Simulation summary

At the r²SCAN+rVV10 with HSE06 band edges level, Cu2O(110) on cubic GeTe(110), coincidence cell 2 shows a valence band step from GeTe to Cu2O of -1.11 eV and a conduction band step from GeTe to Cu2O of 0.558 eV. According to HSE06 with spin–orbit coupling, In0.5Ga0.5As/InAs0.8125P0.1875 on InP(001) has a conduction band step from In0.5Ga0.5As to InAs0.8125P0.1875 of -0.0933 eV, a valence band step from InAs0.8125P0.1875 to In0.5Ga0.5As of -0.0480 eV, a calculated bandgap of In0.5Ga0.5As of 0.652 eV and a calculated bandgap of InAs0.8125P0.1875 of 0.511 eV. According to r²SCAN+rVV10, ZnTe(110) with a Sr3SiO(100) overlayer has a separation work of 1.24 J/m², a shortest distance across the interface of 2.22 angstrom and an interface dipole barrier of -2.09 eV. According to r²SCAN+rVV10 with HSE06 band edges, I4/mmm La2O2Te(101) on Fm-3m CaO(100) has a valence band step from CaO to La2O2Te of 2.14 eV and a conduction band step from CaO to La2O2Te of -0.559 eV. At the r²SCAN+rVV10 with HSE06 band edges level, Fm-3m NiSi2(110) on I-42m Cu2HgGeS4(001) (remark: this method failed a lab check: a barrier's change between two metals on one substrate) shows a Φ_Bn of 0.324 eV and a Φ_Bp of 0.759 eV. According to r²SCAN+rVV10 with HSE06 band edges, Na2Te(110) on tetragonal ZrO2(100) has a valence band step from ZrO2 to Na2Te of 2.60 eV and a conduction band step from ZrO2 to Na2Te of -0.372 eV. According to r²SCAN+rVV10 with HSE06 band edges, TiAl3(112) on In2Ge2O7(110) (remark: this method failed a lab check: a barrier's change between two metals on one substrate) has a Φ_Bn of -0.290 eV and a Φ_Bp of 4.17 eV. According to r²SCAN+rVV10, CuGaS2(110) with an YBO3(100) overlayer has a separation work of 0.912 J/m², a shortest distance across the interface of 1.90 angstrom and an interface dipole barrier of -2.11 eV.